According to DD-RSH-CAM, substitutional Cr in diamond-cubic germanium (Fd-3m) (remark: an unsure finite-size correction; spin-orbit coupling matters here, and is left out; less sure for a partly filled d or f shell; a charge may not be stable; this method missed its lab check) has a transition level above valence band (-1/-2) of 0.68 eV and a transition level below conduction band (-1/-2) of 0.04 eV. Measurements on Ge (Fd-3m) find a defect level above the valence band of 0.12 eV (for Cr, acceptor, second of two levels) and a defect level below the conduction band of 0.364 eV (single crystal, for Cr, substitutional, acceptor, 2-/3-, apparent activation energy, DLTS). According to r²SCAN on r²SCAN+rVV10 cells, amorphous-phase GeS2 (remark: a learned potential made the glass) has a static dielectric constant of 6.29 and an electronic dielectric constant of 4.33.